{"formula": "Ru2ZrGe", "sg": "P4/mmm", "xc": "PBEsol", "average DOS within approximately ±0.4 eV of the Fermi level [states/eV per atom]": 0.244, "frequency of the highest optical mode at Γ in the computed cell [1/cm]": 275.7}
{"formula": "ordered CaZnSi0.5Ge0.5", "sg": "C2/m", "xc": "HSE06", "average DOS within approximately ±0.4 eV of the Fermi level [states/eV per atom]": 0.174, "ΔH_mix relative to CaZnSi (P63/mmc) and CaZnGe (P63/mmc) [meV/atom]": 0.182}
{"formula": "In6Sb3Te2Se", "sg": "C2/m", "xc": "PBEsol", "average DOS within approximately ±0.4 eV of the Fermi level [states/eV per atom]": 0.373}
{"formula": "Fe3Pt2Pd", "sg": "P4/mmm", "xc": "LDA", "average DOS within approximately ±0.4 eV of the Fermi level [states/eV per atom]": 0.905, "spin polarization near the Fermi level [%]": -40.44, "largest local magnetic moment (spin contribution) [Bohr magnetons]": 2.828}
{"formula": "TiV2Co6Sn3", "sg": "Immm", "case": "external pressure of 8 GPa", "xc": "r²SCAN", "average DOS within approximately ±0.4 eV of the Fermi level [states/eV per atom]": 0.409, "spin polarization near the Fermi level [%]": 97.28, "largest local magnetic moment (spin contribution) [Bohr magnetons]": 1.196}
{"formula": "LuSc2Co3C6", "sg": "C2", "xc": "PBEsol", "average DOS within approximately ±0.4 eV of the Fermi level [states/eV per atom]": 0.432, "G_VRH [GPa]": 106.2, "Young's modulus (Voigt–Reuss–Hill average) [GPa]": 269.6, "frequency of the highest optical mode at Γ in the computed cell [1/cm]": 1360, "ΔH_mix relative to ScCoC2 (Amm2) and LuCoC2 (Amm2) [meV/atom]": 6.708, "Poisson's ratio (Hill)": 0.269}
{"formula": "Pd9InSb2", "sg": "P-3m1", "case": "+6.75% shear, axes [0001] and [1-100]", "xc": "rev-vdW-DF2", "average DOS within approximately ±0.4 eV of the Fermi level [states/eV per atom]": 0.406, "strain energy [meV/atom]": 10.40, "τ [GPa]": 2.844}
{"formula": "TaNb2Au6", "sg": "R-3m", "xc": "PBEsol", "average DOS within approximately ±0.4 eV of the Fermi level [states/eV per atom]": 0.344, "G_VRH [GPa]": 76.14, "Young's modulus (Voigt–Reuss–Hill average) [GPa]": 203.8, "frequency of the highest optical mode at Γ in the computed cell [1/cm]": 189.7, "ΔH_mix relative to NbAu2 (P6/mmm) and TaAu2 (P6/mmm) [meV/atom]": -1.576, "Poisson's ratio (Hill)": 0.339}
{"formula": "NbTa2Ru3", "sg": "Cmmm", "xc": "r2SCAN+rVV10", "average DOS within approximately ±0.4 eV of the Fermi level [states/eV per atom]": 0.849}
{"formula": "AlB2-type MnB2", "case": "-0.75% uniaxial strain parallel to [1-100]", "xc": "r2SCAN+SOC", "average DOS within approximately ±0.4 eV of the Fermi level [states/eV per atom]": 0.145, "largest local magnetic moment (spin contribution) [Bohr magnetons]": 3.023, "max. abs. orbital moment on a single atom [Bohr magnetons]": 0.005, "experiment": "unstrained MnB2 (P6/mmm): ordered moment = 2.6 μB (for Mn, 77 K)"}
{"formula": "ordered RhAsTe0.75S0.25", "sg": "Cm", "xc": "r2SCAN+D3(BJ)-ATM", "average DOS within approximately ±0.4 eV of the Fermi level [states/eV per atom]": 0.117}
{"formula": "CuAlSeS", "sg": "Cm", "xc": "PBEsol", "average DOS within approximately ±0.4 eV of the Fermi level [states/eV per atom]": 0.151, "G_VRH [GPa]": 23.40, "Young's modulus (Voigt–Reuss–Hill average) [GPa]": 63.64, "frequency of the highest optical mode at Γ in the computed cell [1/cm]": 486.3, "ΔH_mix relative to CuAlSe2 (P3m1) and CuAlS2 (P3m1) [meV/atom]": 13.21, "Poisson's ratio (Hill)": 0.360}